First-principles data

crystal & theory & remark & result \\
\hline
V_O filled by one H in amorphous In-Sc-O, In:Sc = 5:1 & r²SCAN & a learned potential made the glass; not checked against measurements; the RPA puts such levels lower in energy; some of its traps are shallow in r2SCAN, and may ionise in a larger cell; leaves out sites that trap nothing; at some sites another trap is over 1 eV lower & standard deviation of the (+1/-1) charge transition level over sites 0.38 eV; transition energy E(+1/-1), standard deviation over sites, after any downhill jump in each charge state 0.11 eV \\
O-vacancy defect in an a-In-Al-O film composition of In:Al = 2:1 (atomic) & HSE & a learned potential made the glass; not checked against measurements; the RPA puts such levels lower in energy; leaves out sites that trap nothing; some of its traps are shallow in r2SCAN, and may ionise in a larger cell & standard deviation of the (+2/0) charge transition level over sites 0.43 eV; transition energy E(+2/0), standard deviation over sites, after any downhill jump in each charge state 0.22 eV; σ$_{sites}$ of the +2/0 transition level, both charges at a single site 0.27 eV \\